Computed values

- Mg$_{2}$SO (P4/mmm, no. 123), +0.5% equibiaxial strain in (001): PBEsol ΔE vs. the undeformed cell 0.401 meV per atom, mean biaxial stress (tension positive) 1.055 GPa
- WMoO$_{6}$ (Pmma, no. 51): PBEsol volume per atom 13.9 A^3/atom
- rock-salt CdTe, same cell size and shape as HgTe: PET-OMAD-S (machine-learned potential) longitudinal wave speed c$_{L}$ in a polycrystal 3.184 km s⁻¹, polycrystalline shear wave velocity 1.661 km s⁻¹, Debye temperature Θ$_{D}$ from the average sound velocity 184.4 K; vs observed: unstrained CdTe (F-43m): longitudinal speed of sound 3.08 km/s; unstrained CdTe (zincblende, F-43m): transverse speed of sound 1.7 km/s (300 K), Debye temperature 160 K (calorimetric, low-temperature limit)
- Ba3Sr3Mn2N6 (P-6), +1.5% biaxial strain in the (0001) plane: PBEsol unit-cell parameter a 8.031 Å, lattice parameter c 5.264 Å, density 4.906 g cm⁻³, average nearest-neighbor distance 2.130 Å, shortest center-to-vertex distance in the Mn coordination polyhedron 1.700 Å, longest Mn bond length in the first coordination shell 1.720 Å
- CrOBr, sheet, +3% biaxial strain in its plane: optB86b-vdW total magnetic moment per atom 1.00 Bohr magnetons per atom
- HfWC$_{2}$ (P4/mmm, no. 123), same cell size and shape as HfTiC$_{2}$: PW91 computed VBM–CBM gap 0.00 eV
- PtCu$_{3}$Al$_{6}$ (Pm, no. 6), uniaxial [001] strain of -2%: LDA DOS near E$_{F}$ (about ±0.2 eV) 0.260 states/eV per atom
- Ag$_{2}$PbO$_{2}$ (C2/c, no. 15), -1.5% equibiaxial strain in (001): CHGNet 0.3.0 (machine-learned potential) ΔE vs. the undeformed cell 0.802 meV per atom, mean biaxial stress (tension positive) -0.440 GPa
- Sn2GeSi (Pmm2), +1% uniaxial strain along [001]: PBE longest Ge bond length in the first coordination shell 2.682 Å, average strain perpendicular to the loading direction -0.289 %
- beta-pyrochlore CsOs$_{2}$O$_{6}$: r2SCAN volume per atom 14.5 A^3/atom
- CaTiS3 (P4mm): PBE ΔH$_{f}$ -1.45 eV per atom
- MgGe$_{3}$Zn$_{2}$O$_{6}$ (P3m1, no. 156): PBE ΔH$_{f}$ -1.24 eV per atom
- GeBi2Sb2Te7 (P-3m1), +3% biaxial strain in the (0001) plane: HSE06@PBE (remark: doubtful: the step to a band edge, which was taken from another method's bands, may not hold here) computed VBM–CBM gap 0.31 eV
- LiNbO3-type MgSnO$_{3}$, uniaxial [0001] strain of -1%: PET-OMat-S (machine-learned potential) (remark: without LO-TO splitting) highest-frequency Γ mode without LO–TO splitting 645 cm^-1
- Pb2HgS3 (Immm): PET-OMat-S (machine-learned potential) volume per atom 25.3 A^3/atom
- BaCo$_{2}$CN (Fmmm, no. 69), +1.5% equibiaxial strain in (001): PBE volume per atom 17.8 A^3/atom
- GaAl2PAs2 (I-4m2), +1% biaxial strain in the (001) plane: PBE lowest Γ-point phonon frequency excluding acoustic modes (imaginary reported as negative) 83.89 cm^-1
- Mo$_{4}$S$_{5}$Se$_{3}$ (P3m1, no. 156), -2% equibiaxial strain in (0001): rev-vdW-DF2 volume per atom 18.2 A^3/atom
- aluminum chloride, two-dimensional (2D) nanosheet, +2% in-plane biaxial strain: r2SCAN ΔE vs. the undeformed cell 3.510 meV per atom, average in-plane stress (tensile positive) 1.119 N/m
- InGaAlP$_{3}$ (Cm, no. 8), uniaxial [010] strain of +0.5%: PBE0@PBE computed VBM–CBM gap 2.87 eV
- ZrRe$_{2}$O$_{8}$ (P$\bar{3}$m1, no. 164): PBE+D3(BJ) (remark: doubtful) ΔH$_{f}$ -1.92 eV per atom
- BaAl2SnO6 (I-42m): revTPSS ΔH$_{f}$ -2.44 eV per atom
- Mo$_{4}$SSe$_{7}$ (Pm, no. 6), -3% equibiaxial strain in (001): r2SCAN+D3(BJ) longest S bond length in the first coordination shell 2.390 Å, relative change in the (001) interplanar spacing 1.369 %
- In$_{2}$PAs (R3m, no. 160): SCAN (remark: doubtful: it includes the strain energy of another functional's geometry) ΔH$_{f}$ -0.33 eV per atom